DFT results

compound	symmetry	case	functional	result
Ba2Mg4GaSn3	P-4m2	+0.5% uniaxial strain along [001]	PBEsol	mean density of states in a window of roughly ±0.2 eV centred on E_F 0.372 states/eV per atom; energy relative to the unstrained structure 0.047 meV per atom; σ (uniaxial, tension positive) 0.253 GPa
Al₂GaInSb₄	P222	+2.25% [010]/[100] shear strain	HSE06	mean density of states in a window of roughly ±0.2 eV centred on E_F 0.303 states/eV per atom